Crystal; Symmetry; Functional; Remark; net spin moment [μB/atom]
tetragonal CuZrP2; P4/nmm; r2SCAN; -; 0.00
Ag3SiO4; P-43n; r2SCAN; the magnetic order is undecided; 0.12
Heusler MnCo2Sb; Fm-3m; r2SCAN; -; 1.50
In13Ga14Sn2P27; Pm; r2SCANh; -; 0.00
orthorhombic Y5Tl3O12; Pba2; HSE06; -; 0.00
cubic lithium hexafluorogallate; Ia-3; r2SCAN+rVV10; -; 0.00
tetragonal magnesium aluminate; I41/amd; r2SCAN; -; 0.00
orthorhombic AlTa3N; Cmcm; r2SCAN; -; 0.00
trigonal Ta4Sb7Se17; P3; r2SCAN+D4; -; 0.00
rhombohedral BaB6C15N3; R32; r2SCAN; -; 0.00
cubic Zn6Ru9GeSb8; Fm-3m; r2SCAN+rVV10; -; 0.00
SrHgTe2; I4/mcm; r2SCAN+rVV10; -; 0.00
Mg2Tc(BF4)6; P-1; r2SCAN+rVV10; the magnetic order is undecided; 0.15
Cs2CuInBi2; Ibam; PBEsol; -; 0.00
trigonal Nb2Sc4C5; P-3m1; r2SCAN; the magnetic order is undecided; 0.04
tetragonal Be4Cu3Rh; P4/mmm; r2SCAN; -; 0.00
tetragonal Hf2Te; I4/mmm; r2SCAN; -; 0.00
orthorhombic Li2NaBO3; Pmmn; r2SCAN; -; 0.00
cubic ReHf; Pm-3m; r2SCAN; -; 0.00
trigonal Li2La8Si6O26; P-3; r2SCAN; -; 0.00
Lu15Co16Ni17; F-43m; r2SCAN; -; 0.46
hexagonal WZnN2; P63/mmc; r2SCANh; -; 0.00
tetragonal Al2W; I4/mmm; PBEsol; -; 0.00
orthorhombic Al5As3Se3; Pmc21; r2SCAN+rVV10; -; 0.00
orthorhombic Bi5In2Ti9Cs; Amm2; r2SCAN+rVV10; the magnetic order is undecided; 0.28
tetragonal CrCoMgO4; P4122; r2SCAN; -; 0.00
monoclinic Dy12Ge2Si10O41; C2/m; r2SCAN; 4f moments left out; 0.00
rhombohedral Ir2Sr3O9; R-3c; r2SCAN; -; 0.00
ZnBeF4; Pnma; r2SCAN; -; 0.00
CePd4Al8; I4/mmm; r2SCAN; the magnetic order is undecided; 0.00
tetragonal ordered TlIn0.5Ga0.5Te2; I-42m; r2SCAN+rVV10; -; 0.00
rhombohedral Ni2SiTe; R3m; r2SCAN; the magnetic order is undecided; 0.02